At the RPA@r2SCAN level, Na2LiBiO4 [Fmmm] (remark: doubtful: the cell and its end members may not have kept one structure) shows a mixing energy relative to Li3BiO4 and Na3BiO4 in the I4/mmm structure of 16.92 meV atom⁻¹. At the LDA level, Na5LiBi2O8 [Cmmm] (remark: doubtful: it includes the strain energy of another functional's geometry) shows a mixing energy relative to Li3BiO4 and Na3BiO4 in the I4/mmm structure of 10.02 meV atom⁻¹.